{"formula": "gas-phase reaction B(OiPr)3 + NH3 → B(NH2)(OiPr)2 + iPrOH", "xc": "PBE0-D3(BJ)", "remark": "not checked against measurements", "reaction enthalpy at 298 K [kJ mol⁻¹]": 36.1, "molar reaction entropy Δ_rS_m at 298 K and 1 bar [J/(mol K)]": 47}
{"formula": "abstraction reaction SiHCl3 + CF3 → SiCl3 + CHF3 in the gas phase", "xc": "r²SCAN-D4//ωB97X-D3(BJ)", "enthalpy of reaction at 298 K [kJ mol⁻¹]": -55.6}